DFT results

NbSnS3Se (space group P3m1, #156), Ta_Nb defect, 1 in 4
functional: LDA
density of states within about 0.4 eV of the Fermi level: 0.375 states/eV per atom

HgSnSe3 (space group P3m1, #156), nanosheet, 3 layers
functional: PBE+D3(BJ)
remark: doubtful
work function: 5.90 eV

AgCuNiSn (110) surface (space group F-43m, #216), 8.9 Å film
functional: PBE
work function: 4.35 eV

PtPd2Ni3Si3 (010) surface (space group Amm2, #38), 5.3 Å film
functional: PBE
density of states within about 0.2 eV of the Fermi level: 0.352 states/eV per atom

BaSr3BiSb (space group Imm2)
functional: PBEsol
volume: 38.1 Å³ per atom

lithium hexafluorostannate (space group P-31m, #162)
functional: r2SCAN
lattice constant a: 4.924 Å
lattice constant c: 4.554 Å
density: 4.282 g/cm³
mean distance to the nearest neighbour: 1.985 Å
shortest distance between two atoms: 1.981 Å
experiment: a = 4.95, c = 4.56 Å (α, Li2ZrF6 type, low-temperature phase)

Ba3HfZr2O9 (space group P2/m, #10), Hf_Zr[0] defect, 30-atom cell
functional: PBEsol
mean outward shift of the defect site's first shell of neighbours: -0.013 Å
largest shift of a host atom: 0.015 Å

Hf2TiN3 (space group Immm, #71)
functional: PET-MAD-S 1.6 (machine-learned potential)
volume: 11.0 Å³ per atom

Ti3WSi8 (space group C2)
functional: r2SCAN
lattice constant a: 3.502 Å
lattice constant b: 13.53 Å
lattice constant c: 7.132 Å

Cr3TaCN3 (space group P3m1, #156), B_C defect, 1 in 4
functional: LDA
density of states within about 0.4 eV of the Fermi level: 0.491 states/eV per atom

ordered In0.5Al0.5N (010) surface (space group Pna21, #33), 10.0 Å film
functional: LAK
ionization potential: 5.70 eV

hcp zirconium (10-10) surface, 13.8 Å film
functional: PBEsol
work function: 3.90 eV
experiment: Zr (P63/mmc): work function 4.1 eV (thermionic emission)

Si2CGe (space group Pmm2, #25), Li_Si defect (next to 2 Ge and 2 Si), 1 in 16
functional: GFN1-xTB (tight binding)
density of states within about 0.4 eV of the Fermi level: 0.281 states/eV per atom

Pd3Fe (space group Pmmn)
functional: PBE
theoretical band gap: 0.00 eV
experiment: Pd3Fe (Pm-3m): band gap 0 eV (a metal, no gap)

LiAgSe (100) surface (space group P21, #4), 4.1 Å film
functional: PBEsol
electron affinity: 2.69 eV

TiSiO4 (space group Pmc21)
functional: r2SCAN
remark: doubtful
mean electron mass: 2.48 electron masses

In2AlAs3 (space group P3m1, #156), Se_As defect (site 5 of 6), 1 in 24
functional: PBE+D3
theoretical gap between filled and empty levels: 0.000 eV

ordered Cd0.5Zn0.5S0.5Se0.5 (11-20) surface (space group P3m1, #156), 4.0 Å film
functional: PBEsol
electron affinity: 3.58 eV

Hf4C3N (11-20) surface (space group R-3m, #166), 8.1 Å film
functional: PBEsol
mean distance to the nearest neighbour: 2.198 Å
distance between the film's outermost nuclei: 6.448 Å
shortest distance between two atoms: 2.153 Å

B1 silver monochloride (001) surface, 16.8 Å film
functional: PBEsol
remark: doubtful: it includes the strain energy of another functional's geometry
surface energy: 0.25 J/m²

TiFe, (110) slab, about 8 Å thick, with Os for the outermost Fe
functional: r2SCAN
theoretical band gap: 0.00 eV

1T-titanium(IV) selenide, nanosheet, 4 layers
functional: r2SCAN
density of states within about 0.2 eV of the Fermi level: 0.234 states/eV per atom

LiBeAs, (100) slab, about 9 Å thick (on the ordered crystal's own axes), with Ag for the outermost Li
functional: HSE06@PBE
electron affinity: 3.79 eV

Mg4AlSb (space group R-3m, #166), Li_Mg defect (10-fold site), 1 in 16
functional: PBEsol
substitution energy: -0.13 eV